Formula & Symmetry & Functional & Remark & Result \\
\hline
B₆P₅N & P6̄2m & r2SCAN+rVV10 & - & hole effective mass (harmonic mean over directions) 0.241 m_0; maximum zone-centre phonon frequency ω_max of the modelled cell 1104 cm-1 \\
NaInS₂ & P3̄m1 & PBEsol & - & hole effective mass (harmonic mean over directions) 0.683 m_0; Voigt–Reuss–Hill shear modulus 27.22 GPa; Young's modulus (Voigt–Reuss–Hill average) 69.35 GPa; elastic stiffness c11 105.2 GPa; elastic stiffness c12 41.19 GPa \\
BaCaY₄O₈ & F4̄3m & BEEF-vdW & - & hole effective mass (harmonic mean over directions) 1.862 m_0; Voigt–Reuss–Hill shear modulus 38.29 GPa; Young's modulus (Voigt–Reuss–Hill average) 102.2 GPa; maximum zone-centre phonon frequency ω_max of the modelled cell 560.0 cm-1; ΔH_mix relative to BaY₂O₄ (Fd3̄m) and CaY₂O₄ (Fd3̄m) 9.719 meV per atom; isotropic Poisson ratio (VRH) 0.335 \\
B₅N₄As & I4̄ & LDA & - & hole effective mass (harmonic mean over directions) 0.627 m_0 \\
CsYTeSe & R3m & r2SCAN & doubtful & hole effective mass (harmonic mean over directions) 0.502 m_0 \\
Sc₂InAlN₄ & P4mm & mBJ & - & hole effective mass (harmonic mean over directions) 0.672 m_0 \\
In₃Ga₃Sb₂AsP₃ & Cm & HSE06 & - & hole effective mass (harmonic mean over directions) 0.160 m_0; ΔH_mix relative to In₃Ga₃Sb₂P₄ (Cm) and In₃Ga₃Sb₂As₄ (Cm) 1.020 meV per atom \\
Cs₃NaAu₂AsP & Pm & OFR2 & - & hole effective mass (harmonic mean over directions) 0.731 m_0 \\
HfSi₂GeO₈ & Cmm2 & r2SCAN & - & hole effective mass (harmonic mean over directions) 1.743 m_0 \\
TlCdRhF₆ & P312 & PBEsol & doubtful: two programs disagree under PBEsol & hole effective mass (harmonic mean over directions) 3.369 m_0 \\
B1 NaBr & - & PBEsol & - & hole effective mass (harmonic mean over directions) 0.948 m_0 \\
LiNbIrTl & F4̄3m & mBJ & - & hole effective mass (harmonic mean over directions) 0.282 m_0 \\
Cs₃TlF₄ & R3m & PBEsol & - & hole effective mass (harmonic mean over directions) 1.186 m_0; Voigt–Reuss–Hill shear modulus 8.66 GPa; Young's modulus (Voigt–Reuss–Hill average) 22.84 GPa; elastic stiffness c11 33.66 GPa; elastic stiffness c12 16.27 GPa \\
NaSrAs & F-43m & TM & doubtful & hole effective mass (harmonic mean over directions) 1.201 m_0 \\
Be₂CuInS₄ & I4̄2m & r2SCAN & - & hole effective mass (harmonic mean over directions) 0.605 m_0 \\
Ti3Pt3Pb2Si & P3m1 & r2SCAN & - & hole effective mass (harmonic mean over directions) 0.668 m_0 \\
CaZn₂SSe₂ & I4̄m2 & r2SCAN & - & hole effective mass (harmonic mean over directions) 0.974 m_0 \\
K₂MnCl₅Br & I4mm & SCAN+rVV10 & doubtful & hole effective mass (harmonic mean over directions) 1.324 m_0 \\
HfAuIn & F-43m & r2SCAN & - & hole effective mass (harmonic mean over directions) 0.512 m_0; Voigt–Reuss–Hill shear modulus 59.98 GPa; Young's modulus (Voigt–Reuss–Hill average) 155.5 GPa; elastic stiffness c11 188.5 GPa; elastic stiffness c12 96.71 GPa \\
AgHg₂ScSe₄ & I4̄2m & HSE06 & doubtful & hole effective mass (harmonic mean over directions) 1.698 m_0 \\
Li2BaSe2 & I4/mmm & PBEsol+D3(BJ) & - & hole effective mass (harmonic mean over directions) 0.522 m_0 \\
LiZn₂InO₄ & I4̄2m & rMS-RPBEl & - & hole effective mass (harmonic mean over directions) 0.716 m_0 \\
MgCd₂Zn₂S₅ & R3m & r2SCAN & - & hole effective mass (harmonic mean over directions) 0.565 m_0 \\
MgGeSe₂ & P3̄m1 & SCAN & - & hole effective mass (harmonic mean over directions) 0.778 m_0 \\
Pb3ZnS2Te2 & R3m & N12 & doubtful & hole effective mass (harmonic mean over directions) 0.344 m_0 \\
RbScZnBr6 & P312 & r2SCAN & doubtful & hole effective mass (harmonic mean over directions) 2.078 m_0 \\
MnMg₃Se₄ & P4̄2m & HISS & doubtful & hole effective mass (harmonic mean over directions) 0.747 m_0 \\
Mg₂Cd₂Zn₂SeS₅ & P1 & HSE06 & - & hole effective mass (harmonic mean over directions) 0.473 m_0; Voigt–Reuss–Hill shear modulus 22.94 GPa; Young's modulus (Voigt–Reuss–Hill average) 61.25 GPa; maximum zone-centre phonon frequency ω_max of the modelled cell 348.4 cm-1; ΔH_mix relative to MgCdZnSe₃ (Cm) and MgCdZnS₃ (Cm) -0.213 meV per atom; isotropic Poisson ratio (VRH) 0.335 \\
BiCuSeTe & R-3m & r2SCAN & - & hole effective mass (harmonic mean over directions) 0.262 m_0 \\
CsAg₂Cl₃ & Immm & LDA & - & hole effective mass (harmonic mean over directions) 0.849 m_0 \\
LiCrSe₂ & R3m & mTASK & - & hole effective mass (harmonic mean over directions) 0.807 m_0; largest local spin magnetic moment μ_spin 3.535 Bohr magnetons \\
Rb2Mg2SbBi & P4mm & HSE06 & doubtful & hole effective mass (harmonic mean over directions) 0.470 m_0 \\